Calculated properties

| compound | symmetry | case | functional | remark | result | experimental value |
|---|---|---|---|---|---|---|
| monoclinic IrBi2O5 | #15 | - | r²SCAN | - | crystallographic density D_x 10.61 g/cm3; E_compound − E_competing phases 42 meV atom⁻¹; atomization energy per atom 4.36 eV per atom | - |
| triclinic AgZr2Si | #2 | - | the learned potential PET-OMATPES, at its own relaxed structure and not DFT's | - | mean atomic volume of the MLFF-optimized structure 18.95 Å3/atom; MLIP formation energy (MLIP-relaxed structures) -0.587 eV per atom; MLIP energy above competing phases (MLIP-relaxed structures) 36 meV atom⁻¹ | - |
| rhombohedral NaScC2O6 | #148 | - | r²SCAN | - | total magnetic moment per atom 0.0 Bohr magnetons per atom | - |
| hexagonal CoFe3LuB | #191 | - | r²SCAN | - | largest atomic magnetic moment 2.46 μB; μ_0M_s 0.00 T; modulus of the electron spin polarization P(E_F) 0.00 %; energy by which FM order is favored over the best competing order -5 meV per magnetic atom | - |
| triclinic Sn4Sc3B | #2 | - | r²SCAN | - | atomic volume 21 Å3/atom | - |
| Na4CrOsW2O12 | P-1 | - | r2SCAN+U | - | atomic volume 11 Å3/atom | - |
| trigonal Ta2Hf2B2C3 | #164 | - | r²SCAN | - | bulk modulus B 287 GPa | - |
| hexagonal BN | #186 | - | HSE06+D3 | - | calculated band gap E_g 7.0 eV | BN (hexagonal, P63/mmc): band gap 6.4 eV (approximate) |
| orthorhombic GaLaTe3 | #31 | - | r2SCAN+rVV10 | - | heat of formation -1.1 eV per atom | - |
| strontium hexaaluminate (Al12SrO19) | - | (10-10) slab | r²SCAN | - | E_vac − E_VBM 5.7 eV | - |
| tetragonal PtNi3Fe4Si16 | #123 | - | GGA-PBEsol | - | heat of formation -0.5 eV per atom | - |
| triclinic TcFeO3 | #2 | - | r2SCAN+U | - | bulk modulus B 159 GPa | - |
| orthorhombic MgBaSb2 | #62 | - | HSE | without spin-orbit coupling | calculated band gap E_g 0.0 eV | - |
| M2-phase VO2 | - | - | r2SCAN+U | - | heat of formation -2.5 eV per atom | VO2 (P21/c): formation enthalpy -716.1 kJ/mol (298 K) |
| triclinic MoNi2O5 | #2 | - | r2SCAN+U | - | calculated band gap E_g 2.0 eV | - |
| tetragonal RaTe3 | #113 | - | r2SCAN+rVV10 | - | atomic volume 37 Å3/atom | - |
| tetragonal Pd4Ir2Mn4Si | #107 | - | r²SCAN | - | crystallographic density D_x 10.99 g/cm3; atomization energy per atom 4.79 eV per atom; N(E_F) 0.482 per eV per atom | - |
| Chevrel-phase Mo3S4 | - | - | r²SCAN | - | total magnetic moment per atom 0.0 Bohr magnetons per atom | - |
| orthorhombic Pt2O5Se | #36 | - | r2SCAN+rVV10 | - | atomic volume 15 Å3/atom | - |
| monoclinic Y2Br3 | #12 | - | r2SCAN+rVV10 | - | bulk modulus B 28 GPa | - |
| tetragonal MnCrTiC | #123 | - | r²SCAN | - | calculated band gap E_g 0.0 eV | - |
| triclinic CuInO5As | #2 | - | r2SCAN+rVV10 | - | heat of formation -1.4 eV per atom | - |
| triclinic NbTiMg2O5N | #2 | (1-11) slab | r²SCAN | - | γ_surf 1.2 J/m2 | - |
| triclinic Sn2GeAs4 | #1 | - | r2SCAN+rVV10 | - | crystallographic density D_x 6.38 g/cm3; E_compound − E_competing phases 75 meV atom⁻¹; atomization energy per atom 3.32 eV per atom; N(E_F) 0.26 per eV per atom | - |